Calculated properties

crystal & space group & functional & remark & result \\
\hline
Al2FeNb6 & P-62m, #189 & r²SCAN & - & formation enthalpy -0.14 eV atom⁻¹ \\
Ga6S2OSe6 & Imm2, #44 & PBEsol & doubtful & directionally averaged hole effective mass (harmonic mean) 0.558 m₀ \\
VBaO3 & P21/m, #11 & B1WC & - & net magnetization 0.20 μ_B/atom \\
Ba6SbP5 & P31m, #157 & r²SCAN & doubtful: two programs disagree under PBEsol & directionally averaged hole effective mass (harmonic mean) 0.692 m₀ \\